According to WC, tetragonal Cu3Ni5 (No. 139) (remark: doubtful) has an average DOS within approximately ±0.4 eV of the Fermi level of 1.264 states/eV per atom and a spin polarisation near the Fermi level of -39.27 %.
According to r²SCAN, a substitutional W impurity at the Nb site (W_Nb) (site 3 of 3) in orthorhombic NbMo (No. 35) (W doping level: 8.33%) has an average DOS within approximately ±0.4 eV of the Fermi level of 0.662 states/eV per atom.
At the SevenNet-l3i5 (machine-learned potential) level, monoclinic ordered Hf0.5Ti0.5O2(001) (No. 4) (t_film = 15.1 Å) shows a surface energy σ of 2.12 J/m2.
At the PBE+D3(BJ) level, a sheet of Sn2SSe3 (Pm) (1 layer) (remark: doubtful) shows an ionisation energy of 6.10 eV.
Experiment gives Si0.5Ge0.5 (alloy, amorphous) an optical gap of 1.43 eV (film, hydrogenated a-Si,Ge:H, about 50 at.% Ge, magnetron sputtered, Tauc plot). According to PBE, SiGe (P1) has a calculated largest gap near EF of 0.515 eV and a calculated occupied-unoccupied gap of 0.515 eV.
At the BLYP level, rhombohedral MgRuN2(11-20) (No. 160) (t_film = 9.8 Å) (remark: doubtful: it includes the strain energy of another functional's geometry) shows a surface energy σ of 0.36 J/m2.
According to PBEsol, tetragonal TaRu2Al(110) (No. 123) (t_film = 6.5 Å) has an average nearest-neighbor distance of 2.588 Å, a slab thickness d between the centres of the outermost atoms of 4.579 Å and a smallest interatomic separation of 2.519 Å.
According to PW91, neutral antisite vanadium on the Mo sublattice in orthorhombic VMoB4 (No. 47) (24-atom supercell, elemental reference states) (remark: doubtful: it includes the strain energy of another functional's geometry) has a ΔEf of -1.54 eV.
According to AM05, rhombohedral NaLiN2O6 (No. 148) (remark: doubtful: it includes the strain energy of another functional's geometry) has an energy of mixing ΔE_mix (reference states: NaNO3 and LiNO3, both in space group R-3c) of 1.681 meV/atom.
According to HSE06, Ge substituting for Al in a sheet of AlS (1 in 18) (remark: doubtful) has a total magnetization of the cell of 1 μ_B.
At the r2SCAN+rVV10 level, a neutral Ti vacancy in β-TiCl3 (P63/mcm) (24-atom cell, Ti-rich) (remark: doubtful: it includes the strain energy of another functional's geometry) shows a ΔEf of 3.00 eV.
At the HSE06@PBE level, orthorhombic InI(010) (No. 63) (t_film = 6.2 Å) shows a calculated energy gap of 2.73 eV.
According to PBE, trigonal InAl2As3(11-20) (No. 156) (t_film = 4.1 Å) (remark: doubtful: it includes the strain energy of another functional's geometry) has a surface energy σ of 0.47 J/m2.
According to PBEsol, neutral antisite Hf on the Zr sublattice (Hf_Zr) (site 2 of 2) in tetragonal ordered Hf0.25Zr0.75O2 (No. 121) (24-atom supercell, elemental reference states) (remark: doubtful) has a ΔEf of 0.02 eV.
According to PBE, trigonal HfZr2N3(10-10) (No. 164) (t_film = 11.2 Å) has a vacuum work function of 3.81 eV.
At the r²SCAN level, orthorhombic TiGeSi(100) (No. 43) (t_film = 4.9 Å) shows a vacuum work function of 4.75 eV.
According to HSEsol, orthorhombic BaSc2HfO6 (No. 26) has a calculated energy gap of 5.13 eV.
According to SevenNet-l3i5 (machine-learned potential), a neutral vacancy on the Ni sublattice (V_Ni) in NiAs-type NiBi (32-atom supercell, Ni-rich conditions) has a ΔEf of 0.17 eV.
At the PBEsol level, tetragonal SrMgSnZrO6 (No. 82) shows an atomic volume of 12.6 Å³ per atom.
According to optB88-vdW, the (111) surface of HfRh3 (Pm-3m) (9.1 Å film) has a vacuum work function of 4.88 eV.
At the PBE level, a neutral vacancy on the Zr sublattice (V_Zr) in cubic Ba2ZrSnO6 (No. 225) (40-atom supercell, elemental reference states) (remark: doubtful: it includes the strain energy of another functional's geometry) shows a ΔEf of 16.19 eV.
According to PBE+D3(BJ), the (001) surface of BiSb (P2/m) (6.4 Å film) (remark: doubtful: the k-points may have missed a band edge, or a crossing of bands) has an ionisation energy of 3.67 eV.
At the PET-OMAD-S (machine-learned potential) level, hexagonal Hf3CN2 (No. 182) shows a VRH shear modulus G of 143.7 GPa, an E_Hill of 356.1 GPa, a C11 of 443.1 GPa, a C12 of 147.6 GPa, a C13 of 98.04 GPa and a C33 of 477.3 GPa.
According to PW91, the (010) surface of TiSi (Cmmm) (10.5 Å film) has an average DOS within approximately ±0.2 eV of the Fermi level of 0.718 states/eV per atom.
When MoO3 (Pnma) is measured, the electron affinity is 6.4 eV. According to vdW-DF-cx, a 2D form of epsilon-MoO3 (1 ML) has an electron affinity χ of 6.90 eV.
According to PBE, hexagonal MoSiC2(11-20) (No. 186) (t_film = 4.7 Å) has an average nearest-neighbor distance of 1.870 Å, a slab thickness d between the centres of the outermost atoms of 3.260 Å and a smallest interatomic separation of 1.810 Å.
At the LDA level, a 2D form of monoclinic TiSnSe4 (No. 12) (1 ML) (remark: doubtful: it includes the strain energy of another functional's geometry) shows an E_form of -0.61 eV/atom.
At the PBE level, a substitutional Li impurity at the Zn site (Li_Zn) in ZnAl2O4 spinel (1 in every 4 substituted) (remark: doubtful: the moment doesn't fit the electron count, so bands are partly filled on this k-mesh) shows a total magnetization of the cell of 0.567 μ_B and a largest single-site spin moment (m_max) of 0.030 μ_B.
At the LDA level, FePtNi2 (Pmmm) shows a calculated energy gap of 0.00 eV.
At the LDA level, HfTiV2O8 (Immm) shows an average DOS within approximately ±0.4 eV of the Fermi level of 0.459 states/eV per atom, a spin polarisation near the Fermi level of 87.18 % and a largest single-site spin moment (m_max) of 0.910 μ_B.
According to PBEsol, the (100) surface of TiGeSb (P4/nmm) (7.4 Å film) has an average nearest-neighbor distance of 2.676 Å, a slab thickness d between the centres of the outermost atoms of 5.593 Å and a smallest interatomic separation of 2.576 Å.
At the LDA level, rutile VO2(100) (No. 136) (t_film = 4.6 Å) (remark: doubtful) shows an average DOS within approximately ±0.2 eV of the Fermi level of 0.967 states/eV per atom.